{"formula": "monoclinic ZrO2", "case": "Cl incorporated on the O sublattice next to Mg incorporated on the Zr sublattice, q = +3, 3-fold coordinated O site, host O–Zr bond lengths 2.05–2.16 Å", "xc": "r²SCAN", "remark": "such values missed their lab check, which had only other elements", "defect-induced change in the 3d binding energy of one zirconium atom 3.0 Å from the center of the defect (initial-state model, relative to the perfect crystal) [eV]": 0.84, "defect-induced change in the 3d binding energy of one zirconium atom 3.4 Å from the center of the defect (initial-state model, relative to the perfect crystal) [eV]": 0.52, "defect-induced change in the 3d binding energy of one zirconium atom 3.9 Å from the center of the defect (initial-state model, relative to the perfect crystal) [eV]": 0.82}
{"formula": "abstraction Rh(EtCp)(CO)2(g) + NH2(g) → Rh(cyclo[C(CH2CH2)CHCHCHCH])(CO)2(g) + NH3(g)", "xc": "PBE0-D3(BJ)//ωB97X-D3(BJ)", "remark": "the same calculation in ωB97M-V missed its lab check on activation energies", "enthalpic barrier at 298 K from infinitely separated reactants along the doublet reaction path [kJ mol⁻¹]": 14.1}
{"formula": "α-Ga2O3 (R-3c) with Ge on 6.25% of the Ga sites (2.6×10²¹ cm⁻³)", "case": "periodic array of neutral dopants, at the undoped r2SCAN lattice, no spin-orbit coupling", "xc": "TASK on r²SCAN geometries", "remark": "the same calculation in HSE06 missed its lab check", "theoretical electron-induced band gap change in the pristine host (jellium model, equal carrier density) [eV]": -0.072, "electron effective mass from the plasma frequency (undoped host in jellium, same n) [mₑ]": 0.537, "bare free-carrier plasmon energy of the impurity-free host with the same number of added electrons in jellium [eV]": 2.58}
{"formula": "the first intermediate in the aqueous cleavage of the Si-O bond of Si(OSiH3)(OH)2-OH (a cluster model of SiO2) by HF with HCl", "case": "3 further explicit waters, etchant at 1 mol/L, its parts already together, associative path; at this point: adduct", "xc": "ωB97M-V/SMD//B3LYP-D4", "Si-O WBO (bond to leaving group)": 0.73, "IAO charge on the central Si atom [e]": 1.93, "net atomic charge of the leaving O from IAO population analysis [e]": -0.91, "Wiberg bond order of the new Si–F bond": 0.51}
{"formula": "HCOOH on Cl-precovered Ru(0001) (5.9 Cl/nm²)", "case": "in-plane cell area 1.02 nm²", "xc": "optB88-vdW//rev-vdW-DF2", "remark": "the same calculation in rev-vdW-DF2 missed its lab check on clean surfaces", "adsorbate binding energy (negative = attractive) [eV]": -0.94, "shift in adsorption energy vs. the clean surface (positive if weaker) [eV]": -0.08}
{"formula": "(10-10)-oriented β-Si3N4 with 4.5 NH2 and 4.5 NH surface species per nm²", "case": "band of the antisymmetric N-H stretch of NH2 bonded to Si (one mode per cell) at the reacting site after the step N-H* + Hf(NMe2)4 → N-Hf(NMe2)3* + HNMe2, in-plane cell area of 1.3 nm²", "xc": "r²SCAN+rVV10", "remark": "such values missed their lab check in r2SCAN+rVV10; the product may have lower forms", "harmonic frequency [cm⁻¹]": 3616, "ν_anh (Morse estimate) [cm⁻¹]": 3458, "ω_harm (D in place of H) [cm⁻¹]": 2667}
{"formula": "Cl diffusion in bulk Cu", "xc": "RPBE", "remark": "the same calculation in r2SCAN missed its lab check", "overall diffusion activation energy (migration plus any defect formation) [eV]": 1.24}
{"formula": "gaseous GeCl2(CO)⁻", "case": "doublet, in loosely held pieces, anion of: carbonyldichlorogermanium", "xc": "ωB97X-D3(BJ)", "zero point energy (ZPE) [eV]": 0.204, "lowest vibrational frequency in the harmonic approximation [cm⁻¹]": 18, "highest harmonic frequency [cm⁻¹]": 2223}